Calculated properties

crystal & space group & case & functional & Seebeck coefficient S at T = 900 K and doping concentration 1e+18 cm⁻³ [uV/K] & Seebeck coefficient S at T = 900 K and doping concentration 1e+19 cm⁻³ [uV/K] & Seebeck coefficient S at T = 900 K and doping concentration 1e+20 cm⁻³ [uV/K] & Seebeck coefficient S at T = 900 K and doping concentration 1e+21 cm⁻³ [uV/K] \\
\hline
BaSbSe₂F & #2 & electron transport & r2SCAN + SOC & -636 & -440 & -252 & -114 \\